compound	system	method	remark	log10 of the forward rate per vacant site (s⁻¹) from the gas at a reactant partial pressure of 1 Torr and 25 °C	log10 of the forward rate per vacant site (s⁻¹) from the gas at a reactant partial pressure of 1 Torr and 250 °C	log10 of the forward rate per vacant site (s⁻¹) from the gas at a reactant partial pressure of 1 Torr and 600 °C	log10 k (k in s⁻¹, reaction from the adsorbed state, 25 °C)	log10 k (k in s⁻¹, reaction from the adsorbed state, 250 °C)	log10 k (k in s⁻¹, reaction from the adsorbed state, 600 °C)
bare bixbyite In2O3(111)	etch step CH2F2(g) → CH2F (on 1 O) + F (on 2 In) (CH2F2 breaking its C-F bond), 1.78 nm² cell	transition-state theory on HSE06-D3(BJ)//r2SCAN+rVV10	not checked against measurements	-21.4	-11.3	-5.6	-19.7	-5.7	1.8